Calculated properties

## K2MoOCl5 [Pnma], (001) surface, ending in Cl over OCl and Cl, from the bulk band edges
HSE06 results
electron affinity: 4.39 eV

## RbMg(CO$_3$)F(0001) surface [P$\bar{6}$2m], top layer MgCO$_3$, then RbF, from the bulk band edges
r²SCAN results
electron affinity: 0.69 eV

## RbGd$_2$CuSe$_4$(001) surface [Cmcm], top layer half a layer of RbCuSe, then Se, from the bulk band edges
r²SCAN+rVV10 results
electron affinity: 3.45 eV

## AlCr$_5$Se$_8$(111) surface [F$\bar{4}$3m], top layer Cr, then 4 Se, from the bulk band edges
HSE06 results
electron affinity: 5.82 eV